DFT results

| formula | case | method | remark | result |
|---|---|---|---|---|
| Ge(111) with a full monolayer of Cl, one bound to each top Ge atom | - | PBEsol ΔSCF on r²SCAN+rVV10 geometries | a 3p hole stands in for the 3d one | Ge 3d5/2 core-level binding energy of an interior atom about 6 Å below the surface (relative to vacuum, calibrated against one experimental peak) 35.40 eV |
| (100)-oriented Si$_{0.5}$Ge$_{0.5}$ in the 2×1 dimer reconstruction with one chemisorbed H at every dimer atom | surface Ge atom (bonded to H and 2 Ge, and to Cl of the adsorbate; level with the adsorbate-free surface's top heavy atom) beside reacted SOCl2 (split into ClOS (on Si) and Cl (on Ge)), coverage = 0.82/nm2 | PBEsol ΔSCF on r²SCAN+rVV10 geometries | its lab check passed, but had no case like this; one random arrangement of the alloy; a 3p hole stands in for the 3d one; other products may be lower | germanium 3d5/2 ionisation energy referred to the adsorbate-free surface's vacuum level after calibration against a single measured line 34.47 eV; germanium 3d5/2 core-electron binding energy shift (ΔCEBE) from the same level in the substrate 0.78 eV |